Crystal & Symmetry & Theory & Remark & Result & experimental value \\
\hline
NaCl-type barium oxide & - & r²SCAN & - & energy of formation -2.77 eV per atom & formation enthalpy = -553.5 kJ/mol (NaCl type, 298 K) \\
Ti3O4 & I4/mmm & r²SCAN & - & net moment 0.00 μB per atom & - \\
Cu(111) on Pb-ended PbTiO3(100) (tetragonal perovskite structure) & - & r2SCAN+rVV10 with HSE06 band edges & - & electron barrier 1.22 eV & - \\
amorphous Hf0.9Be0.1O1.9 on 4H-SiC & - & dielectric-dependent PBE0 & a learned potential made the glass & calculated insulator gap 6.09 eV & - \\